Calculated properties

compound  space group  system  method  remark  result
dissociation of adsorbed SiH₂Cl₂ into SiH₂Cl* and Cl* on Si-terminated Mo₃Si(110) bearing 3.7 N(CH₃)₂ per nm²  -  1.35 nm² cell  harmonic transition-state theory on optB88-vdW//rev-vdW-DF2  the same calculation in rev-vdW-DF2 missed its lab check on clean surfaces' barriers; the layer rearranges into a higher form than its reference, and a lower one may exist; the search may have missed a lower arrangement of the layer  log10 k_fwd (s⁻¹) at 200 °C 8.0; log10 k_fwd (s⁻¹) at 300 °C 8.8; log10 k_fwd (s⁻¹) at 400 °C 9.4; log10 of the site-normalized backward rate constant in s⁻¹ at unit coverages, 300 °C 7.8; log10 of the reactive sticking coefficient at 300 °C, neglecting site blocking by the layer 0.0
monoclinic HfO₂  P2₁/c  Y_{Hf}–Y_{Hf} pair, charge -1, spin 1/2, about C1 symmetry, nucleus: O with 1 Hf at 2.09 Å and 2 Y at 2.26 to 2.33 Å, with the most spin  r²SCAN on HSE06 geometries  a lower, rearranged state exists; in a test radical the isotropic part was over 25% off the all-electron value  a_iso(¹⁷O) -80.1 MHz; ¹⁷O dipolar hyperfine coupling T (A∥ = a_iso + 2T) -105 MHz
short-circuited TiN(111)/Pca2_1-Hf₀.₅Zr₀.₅O₂(001)/TiN(111) heterostructure with each electrode terminated by its N plane  -  8 cation planes thick, ordered alloy, rock-salt TiN strained to fit the film, abrupt single-domain model, polarization counted from cubic fluorite  RPBE on r²SCAN+rVV10 geometries  the same calculation in HSE06 missed its lab check; an electrode reconstructed  electron barrier height for polarization directed away from the interface 2.46 eV; electron Schottky barrier height with polarization pointing toward the interface 3.92 eV; depth of the valence-band maximum below the electrode Fermi level (P away from the interface) 1.73 eV; depth of the valence-band maximum below the electrode Fermi level (P toward the interface) 0.27 eV
OH-terminated α-Al₂O₃(0001) with 15.3 bridging OH nm⁻²  -  band of the C-C stretch of CH bonded to two C (mixed with the antisymmetric deformation of CH3 bonded to C; bend of CH bonded to two C; the lower in wavenumber of 2 such; one mode per cell) at the reacting site after the step O-H* + Hf(MeCp)2Me(OMe) → O-Hf(MeCp)2(OMe)* + CH4, 1.4 nm² cell  r²SCAN+rVV10  not checked against measurements; the product may have lower forms  infrared band strength per cell for out-of-plane polarisation 0.0 km/mol
reaction TiCp2* → Ti(cyclo[CCHCHCHCH])(Cp)* + H* on Si-terminated TiSi(210) (axes b < c < a)  -  -  r²SCAN+rVV10//rev-vdW-DF2  the same calculation in rev-vdW-DF2 missed its lab check; the surface itself rearranges  transition-state energy relative to the adsorbed reactant 0.57 eV
SiCH₃ adsorbed on Si-terminated MnP-structured RhSi(011) (b < a < c) precovered with 13.9 F nm⁻²  -  1.58 nm² cell  rev-vdW-DF2  the surface itself rearranges; the layer rearranges into a lower form than its reference; an adsorbed state may be short-lived; the search may have missed a lower arrangement of the layer; may include a further rebuilding of the surface; the layer is metastable  net QTAIM charge on the adsorbate 0.85 e; work function shift upon adsorption -0.12 eV; highest harmonic vibrational frequency of the adsorbate 3057 cm^-1
reaction Mo(N(CH3)2)4* → Mo(N(CH3)2)3* + N(CH3)2* on Mo(321) precovered with 5.4 CH3 per nm²  -  1.67 nm² cell  RPBE//rev-vdW-DF2  the layer rearranges into a higher form than its reference, and a lower one may exist; the search may have missed a lower arrangement of the layer; the reactant is unbound in this method, so this means little  transition-state energy relative to the adsorbed reactant 0.08 eV
H₂O₂* decomposition to 2 OH* on the (111) surface of iridium already carrying 1.9 cyclopentadienyl (Cp) groups per square nanometer  -  1.61 nm² cell  harmonic transition-state theory on optB88-vdW//rev-vdW-DF2  the same calculation in rev-vdW-DF2 missed its lab check on clean surfaces' barriers; the layer has a lower arrangement that the search missed  log10 k_fwd (s⁻¹) at 200 °C 13.0; log10 k_fwd (s⁻¹) at 300 °C 13.1; log10 k_fwd (s⁻¹) at 400 °C 13.0; log10 of the site-normalized backward rate constant in s⁻¹ at unit coverages, 300 °C -9.4
a Si dangling bond (backed by three C) near the interface of Al2O3 on 4H-SiC(0001)  -  0.9 Å into the 4H-SiC from interface 1, the Si face, (0001), of 4H-SiC against Al2O3, total charge 0, reaction: Si-H + H′2 → Si-H′ + HH′  HISS  one path at one site in one model; the same calculation in HSE06 missed its lab check  activation barrier in the forward direction 2.06 eV; backward barrier 2.05 eV; energy of reaction (final minus initial state) 0.01 eV
initially bare rutile SnO₂(110) surface at HBr coverage of 7.0 nm⁻²  -  1.29 nm² cell  HSE06//r²SCAN+rVV10  a rebuilt layer, which a real surface needn't reach; sensitive to the slab's thickness  ΔV_vac relative to the unmodified surface, referenced to the bulk-like potential in the slab interior 1.28 eV
transition state in the aqueous cleavage of the Ge-Se bond of GeH2(OH)-SeGeH3 (a cluster model of GeSe) by HBr  -  3 further explicit waters, etchant at 1 mol/L, its parts already together, direct path with no adduct; at this point: Ge-Br forms and Ge-Se breaks  B3LYP-D4/C-PCM  the vibrations don't confirm a saddle  Ge–Se distance to the leaving group 3.380 Å; magnitude of the imaginary vibrational frequency 26 cm^-1; incipient Ge–Br bond length 2.388 Å; forming bond–leaving group bond angle 170 deg
TaP  I41md  free-standing 1.14 nm thick (001) film, 8 atomic layers, unlike faces with the top one Ta-terminated, with 9 Cl atoms/nm² adsorbed in an ordered layer on the top face  PBEsol + non-self-consistent spin-orbit coupling on rescaled r²SCAN geometries  -  density of states at the Fermi energy per conductor atom 0.379 states/(eV atom)
interstitial H atom close to the interface of amorphous HfO₂ with single-layer WS₂  -  0.4 Å into the monolayer WS2 from interface 1, bonded to 1 O at charge +1, bonded to 1 Hf at charge -1  HSE06+D3(BJ)  one site in one model; its depth differs with its charge; this method missed its lab check  U_eff (q = 0) -3.44 eV
clean β-Si₃N₄(0001) surface  -  surface Si atom (bonded to 3 N, and to F of the adsorbate; 0.2 Å below the adsorbate-free surface's top heavy atom; one of 3 alike) beside reacted ClF3 (split into Cl (on N) and 3 × F (on Si)), coverage 0.67 per nm²  PBEsol ΔSCF on r²SCAN+rVV10 geometries  its lab check passed, but had no case like this; the surface is metastable, as it has a lower form; other products may be lower  Si 2p3/2 core ionization energy (relative to the vacuum level of the surface with no adsorbate, calibrated using one experimental peak) 106.68 eV; Si 2p3/2 binding energy shift relative to the substrate peak -0.05 eV
LiIr₃  Imm2  (010) top surface, current in that plane and perpendicular to [100], single crystal with fully diffuse surfaces  r²SCAN + a Boltzmann size-effect model  not checked against measurements; its bulk resistivity comes from a calculation that missed its lab check  295 K resistivity of a square nanowire, 5 nm × 5 nm cross-section 33.1 μΩ·cm; 295 K resistivity of a square nanowire, 10 nm × 10 nm cross-section 24.8 μΩ·cm; 295 K resistivity of a square nanowire, 20 nm × 20 nm cross-section 20.8 μΩ·cm
m-ZrO₂  -  Hᵢ–Sc_{Zr} pair, charge -1, spin 1/2, about C1 symmetry, nucleus: Zr with 7 O at 2.13 to 2.26 Å, with the most spin  DD-PBE0 on HSE06 geometries  hardly checked against measurements for such a metal; this charge is never the stable one; the orbital term is left out, and may be large; the isotropic part lacks core polarization  b(⁹¹Zr) (axial hf coupling, A∥ = a + 2b) -10.9 MHz
a free-standing (001) film of 6 cation layers cut from antipolar orthorhombic (Pbca) Hf0.5Zr0.5O2  -  indexed on a 10.0 × 5.2 × 5.1 Å cell, Hf and Zr in alternate planes, bare, doped with 1 Ge for Hf per 53 Å² cell, dopants in the second cation layer  PBEsol on r²SCAN+rVV10 geometries  not checked against measurements  energy to incorporate germanium from rutile-structured GeO₂ while expelling monoclinic HfO₂ 0.302 eV per Ge; vacuum-level offset of the doped film minus that of the undoped film (dopant-side face relative to the opposite face) 0.90 eV
(101) surface of α-cristobalite SiO₂ with 4.9 Q³ silanols/nm²  -  band of the Si-O stretch of OH bonded to Si (the higher in wavenumber of 2 such; one mode per cell) at the reacting site after the step O-H* + HfCp(NMe2)3 → O-Hf(C5H5)(NMe2)2* + HNMe2, 1.6 nm² cell  r²SCAN+rVV10  not checked against measurements; the product may have lower forms  infrared band strength per cell for out-of-plane polarisation 87 km/mol
threefold-coordinated As with a dangling bond (bonded to one Al, one Ga and one In) near the interface of Al2O3 on As-terminated (001) In0.5Ga0.5As  -  1.0 Å into the In0.5Ga0.5As from interface 2, the lower As-terminated (001) face of In0.5Ga0.5As against Al2O3, total charge 0, reaction: As-H + HCl → As-Cl + H2  RPBE  one path at one site in one model; an end point may not be fully relaxed; the climb out of an intermediate well exceeds this barrier; more than one step, with one saddle converged; not checked against measurements  activation barrier in the forward direction 0.19 eV
a-Si:H with 10 at.% H (H₁₂Si₁₀₈ model)  -  reaction Si-Si + HCl → Si-Cl + H-Si of one molecule with one Si-Si bond, lowest found in a search over such bonds  PBE0-D3(BJ) on r²SCAN+rVV10 geometries  the same calculation in r2SCAN+rVV10 missed its lab check on reaction energies; a learned potential made the glass; some cells of the glass have a lower form  energy of reaction from the separated gas molecule and glass, negative when energetically favored -1.94 eV
gas-phase dissociative electron attachment e⁻ + SbCl2(OSiMe3) → SbCl2⁻ + OSiMe3  -  -  CCSD(T)//ωB97X-D3(BJ)  not checked against measurements; a ground state's spin is unsure  thermodynamic energy threshold E_thr at 0 K 2.12 eV
isolated slab with 6 metal-atom layers built from bulk P42/nmc ZrO₂ in the (101) orientation  -  indexed on a 3.6 × 3.6 × 5.2 Å cell, bare, doped with 2 Lu for Zr and 1 O vacancy per 45 Å² cell, dopants in the second cation layer  r²SCAN on r²SCAN+rVV10 geometries  the same calculation in r2SCAN+rVV10 missed its lab check; the doped film is only metastable with the dopants in the middle  Lu dopant segregation energy referenced to the mid-film position, negative for favorable segregation -0.452 eV per Lu
interstitial O at the Si-terminated NiSi₂(111)/N-terminated TiN(111) coincidence interface  -  most stable site, one solute atom per 0.88 nm², matched at 7:12 surface cells, rotated by 10.9°, TiN strained by -2.8% and -2.8%  DFT-r2SCAN  an idealized interface, with no sites tried inside the TiN  nearest Si neighbor distance of the O solute 1.68 Å; Voronoi polyhedral volume of the O solute atom 11.3 Å³
OH on 1 ML H-capped 4H-SiC(000-1) (one H atop each top C)  -  coverage 1.02 per nm², intact  r²SCAN+rVV10  a bond of the surface opens  adsorption-induced deformation energy of the surface 3.98 eV; adsorbate distortion energy 0.01 eV; adsorbate-surface interaction energy E_int at the adsorbed geometry -5.55 eV; non-local van der Waals contribution to the adsorption energy -0.05 eV; adsorption-induced change in zero-point energy 0.15 eV; highest harmonic wavenumber of the adsorbate 3851 cm^-1